r2SCAN meta-GGA gives FeRh3 [P6_3/mmc] (remark: not the ground state) a formation enthalpy of -0.08 eV per atom.
r2SCAN meta-GGA gives CsAg2AuS2 [C2/c] a formation enthalpy of -0.57 eV per atom.
r2SCAN meta-GGA gives Cd4LaZn [Pmma] (remark: doubtful: it includes the strain energy of another functional's geometry) a formation enthalpy of -0.26 eV per atom.
vdW-DF gives BaIn2O4 [P2_1/m] (remark: doubtful: it includes the strain energy of another functional's geometry) a formation enthalpy of -2.01 eV per atom.
r2SCAN meta-GGA gives SrPbCu2As2 [P-3m1] a formation enthalpy of -0.50 eV per atom.
r2SCAN meta-GGA gives ordered Ga0.4Al0.6P [Cm] a formation enthalpy of -0.65 eV per atom.
SevenNet-l3i5 (machine-learned potential) gives ordered La2Rh2Al0.5In0.5 [C2/m] a formation enthalpy of -0.80 eV per atom.
DFT (PBEsol) predicts that Ba2Cu2STeF2 [P4mm] has a formation enthalpy of -1.98 eV per atom.
HSE06 hybrid DFT gives CdSiSbAs [I212121] (remark: doubtful: it includes the strain energy of another functional's geometry) a formation enthalpy of -0.07 eV per atom.
BEEF-vdW gives CaMn2O3 [Cmmm] (remark: doubtful: it includes the strain energy of another functional's geometry) a formation enthalpy of -1.93 eV per atom.
DFT (PBEsol) gives Ni7CoIn4 [P-6m2] a formation enthalpy of 0.00 eV per atom.
BEEF-vdW gives Fe2PtNi4 [Imm2] (remark: doubtful: it includes the strain energy of another functional's geometry) a formation enthalpy of -0.04 eV per atom.